{"compound": "cubic In2O3 (space group Ia-3) in which Te replaces 3.12% of the In atoms (9.5×10²⁰ cm⁻³)", "system": "periodic array of neutral dopants, site beside 6 O, at the undoped r2SCAN lattice, site symmetry 3, no spin-orbit coupling", "method": "HSE06 on r2SCAN geometries", "remark": "not checked against measurements; another form is close in energy, and other methods may prefer it", "electron–dopant scattering potential (rms matrix element × cell volume) for states 0.62 Å⁻¹ apart and 1.21 eV from the band edge [eV Å³]": 170}
{"compound": "anatase TiO2 (I41/amd) with F on 1.56% of the O sites (9.1×10²⁰ cm⁻³)", "system": "periodic array of neutral dopants, at the undoped r2SCAN lattice, no spin-orbit coupling", "method": "TASK on r2SCAN geometries", "remark": "not checked against measurements", "electron–dopant scattering potential (rms matrix element × cell volume) for states 0.66 Å⁻¹ apart and 0.12 eV from the band edge [eV Å³]": 7}
{"compound": "BP (F-43m) with a substitutional oxygen concentration of 2.7×10²¹ cm⁻³ (6.25% of the phosphorus sublattice)", "system": "periodic array of neutral dopants, at the undoped r2SCAN lattice, site symmetry 3m, no spin-orbit coupling", "method": "LAK on r2SCAN geometries", "remark": "not checked against measurements", "electron–dopant scattering potential (rms matrix element × cell volume) for states 1.39 Å⁻¹ apart and 0.10 eV from the band edge [eV Å³]": 14}
{"compound": "GaAs (F-43m) with a substitutional thallium concentration of 1.4×10²¹ cm⁻³ (6.25% of the gallium sublattice)", "system": "periodic array of neutral dopants, at the undoped r2SCAN lattice, no spin-orbit coupling", "method": "DFT-r2SCAN", "remark": "not checked against measurements", "electron–dopant scattering potential (rms matrix element × cell volume) for states 1.11 Å⁻¹ apart and 0.41 eV from the band edge [eV Å³]": 21}
{"compound": "BP (F-43m) with Ge on 6.25% of the B sites (2.7×10²¹ cm⁻³)", "system": "periodic array of neutral dopants, at the undoped r2SCAN lattice, no spin-orbit coupling", "method": "TASK on r2SCAN geometries", "remark": "not checked against measurements", "electron–dopant scattering potential (rms matrix element × cell volume) for states 1.39 Å⁻¹ apart and 0.10 eV from the band edge [eV Å³]": 89}
{"compound": "P6₃mc phase of AlN with 1.39% of its nitrogen atoms replaced by oxygen (6.7×10²⁰ cm⁻³)", "system": "periodic array of neutral dopants, at the undoped r2SCAN lattice, no spin-orbit coupling", "method": "HSE06 on r2SCAN geometries", "remark": "not checked against measurements; its carriers are neither clearly free nor bound", "electron–dopant scattering potential (rms matrix element × cell volume) for states 0.42 Å⁻¹ apart and 0.50 eV from the band edge [eV Å³]": 290}
{"compound": "GaAs (F-43m) at a substitutional Sb doping level of 6.9×10²⁰ cm⁻³ (As-site dopant fraction x = 3.12%)", "system": "periodic array of neutral dopants, at the undoped r2SCAN lattice, no spin-orbit coupling", "method": "TASK on r2SCAN geometries", "remark": "not checked against measurements", "electron–dopant scattering potential (rms matrix element × cell volume) for states 0.96 Å⁻¹ apart and 0.42 eV from the band edge [eV Å³]": 62}
{"compound": "chlorine-doped α-Ga2O3 (R-3c), 2.08% O-site substitution, 1.3×10²¹ cm⁻³", "system": "periodic array of neutral dopants, at the undoped r2SCAN lattice, no spin-orbit coupling", "method": "HSE06 on r2SCAN geometries", "remark": "not checked against measurements", "electron–dopant scattering potential (rms matrix element × cell volume) for states 0.70 Å⁻¹ apart and 1.31 eV from the band edge [eV Å³]": 2}
{"compound": "heavily Pb-doped 4H-SiC (P6_3mc) with 2.78% substitution on the C sublattice (1.3×10²¹ cm⁻³)", "system": "periodic array of neutral dopants, site beside 4 Si (hexagonal), at the undoped r2SCAN lattice, site symmetry 3m, no spin-orbit coupling", "method": "DFT-r2SCAN", "remark": "not checked against measurements; another form is close in energy, and other methods may prefer it", "electron–dopant scattering potential (rms matrix element × cell volume) for states 0.79 Å⁻¹ apart and 0.40 eV from the band edge [eV Å³]": 80}
{"compound": "GaAs (F-43m) with Zr on 3.12% of the Ga sites (6.9×10²⁰ cm⁻³)", "system": "periodic array of neutral dopants, at the undoped r2SCAN lattice, no spin-orbit coupling", "method": "TASK on r2SCAN geometries", "remark": "not checked against measurements", "electron–dopant scattering potential (rms matrix element × cell volume) for states 0.96 Å⁻¹ apart and 0.42 eV from the band edge [eV Å³]": 50}
{"compound": "cubic BN (F-43m) with S on 6.25% of the N sites (5.3×10²¹ cm⁻³)", "system": "periodic array of neutral dopants, at the undoped r2SCAN lattice, no spin-orbit coupling", "method": "HSE06 on r2SCAN geometries", "remark": "not checked against measurements", "electron–dopant scattering potential (rms matrix element × cell volume) for states 1.74 Å⁻¹ apart and 0.00 eV from the band edge [eV Å³]": 20}
{"compound": "InP (F-43m) with Ga on 3.12% of the In sites (6.1×10²⁰ cm⁻³)", "system": "periodic array of neutral dopants, at the undoped r2SCAN+rVV10 lattice, no spin-orbit coupling", "method": "LAK on r2SCAN geometries", "remark": "not checked against measurements", "electron–dopant scattering potential (rms matrix element × cell volume) for states 0.93 Å⁻¹ apart and 0.90 eV from the band edge [eV Å³]": 73}
{"compound": "BP (F-43m) at a substitutional Sn doping level of 6.7×10²⁰ cm⁻³ (B-site dopant fraction x = 1.56%)", "system": "periodic array of neutral dopants, at the undoped r2SCAN lattice, no spin-orbit coupling", "method": "DFT-r2SCAN", "remark": "not checked against measurements", "electron–dopant scattering potential (rms matrix element × cell volume) for states 0.69 Å⁻¹ apart and 0.04 eV from the band edge [eV Å³]": 5}
{"compound": "InAs (F-43m) with Al on 3.12% of the In sites (5.6×10²⁰ cm⁻³)", "system": "periodic array of neutral dopants, at the undoped r2SCAN+rVV10 lattice, no spin-orbit coupling", "method": "HSE06 on r2SCAN geometries", "remark": "not checked against measurements", "electron–dopant scattering potential (rms matrix element × cell volume) for states 0.90 Å⁻¹ apart and 1.27 eV from the band edge [eV Å³]": 39}
{"compound": "Zn2SnO4 (P4122) with Ga at 3.12% of the Zn positions and a dopant density of 7.7×10^20 cm^-3", "system": "periodic array of neutral dopants, site beside 6 O, at the undoped r2SCAN lattice, site symmetry 2, no spin-orbit coupling", "method": "DFT-r2SCAN", "remark": "not checked against measurements; another form is close in energy, and other methods may prefer it", "electron–dopant scattering potential (rms matrix element × cell volume) for states 0.63 Å⁻¹ apart and 1.11 eV from the band edge [eV Å³]": 46}
{"compound": "ZnTe (F-43m) at a substitutional Al doping level of 2.8×10²⁰ cm⁻³ (Zn-site dopant fraction x = 1.56%)", "system": "periodic array of neutral dopants, at the undoped r2SCAN+rVV10 lattice, no spin-orbit coupling", "method": "DFT-r2SCAN", "remark": "not checked against measurements", "electron–dopant scattering potential (rms matrix element × cell volume) for states 0.90 Å⁻¹ apart and 0.42 eV from the band edge [eV Å³]": 130}
{"compound": "InGaZnO4 (R3m) containing 1.4×10²¹ cm⁻³ of Se_Ga defects (11.1% of Ga sites)", "system": "crystal with Ga and Zn in separate layers, periodic array of neutral dopants, at the undoped r2SCAN lattice, site symmetry m, no spin-orbit coupling", "method": "HSE06 on r2SCAN geometries", "remark": "not checked against measurements; another form is close in energy, and other methods may prefer it", "electron–dopant scattering potential (rms matrix element × cell volume) for states 0.73 Å⁻¹ apart and 1.51 eV from the band edge [eV Å³]": 100}